DFT results

We ran PET-MAD-S 1.6 (machine-learned potential) on a free-standing 2D crystal of tungsten sulfoselenide (uniaxial ε = +1.5% along the shortest lattice translation) and found that its strain energy is 2.618 meV atom⁻¹ and its σ_2D (uniaxial, tensile positive) is 1.827 N/m.

We ran r²SCAN on CaCuAlSb2 (P3m1) (-0.75% isotropic strain within the (0001) plane) and found that its computed bandgap energy is 0.00 eV.

We ran GGA-PBEsol on platinum silicide (Pm-3m) and found that its D_calc is 13.12 g/cm3, its ⟨d_NN⟩ is 2.637 Å, its unit-cell edge length a is 3.045 Å and its minimum distance from Pt to any other atom is 2.637 Å. In the lab, PtSi (orthorhombic, Pnma) shows a density of 12.4 g/cm³ (298 K).

We ran GGA-PBE on ordered Cd0.125Zn0.875Te (R3m) and found that its volume is 30.3 Å^3/atom.

We ran GGA-PBEsol on CdZnGa4O8 (F-43m) (external pressure of 5 GPa) and found that its ε(0) is 10.9.

When ordered WS0.75Se1.25 (P3m1) (biaxially strained by +2% in the (0001) plane, cell otherwise fixed) is calculated with GFN1-xTB (tight binding), the computed bandgap energy is 1.08 eV.

We ran HSE06@PBE on MgZnSe2 (R3m) (+3% uniaxial strain along [0001]) and found that its computed lowest direct bandgap is 2.522 eV.

When Mg2Cd2O3S (P4/mmm) is calculated with MACE-MPA-0 (machine-learned potential), the heat of formation is -1.49 eV atom⁻¹.